Calculated properties

Formula & System & Functional & Remark & Formation energy of the substitutional atom, bulk Sb and Zr references [eV] \\
\hline
Sb on Zr's site in amorphous Cu50Zr50 & mean over sites & r2SCAN & not checked against measurements; a learned potential made the glass; only 1 site gave a value & -0.48 \\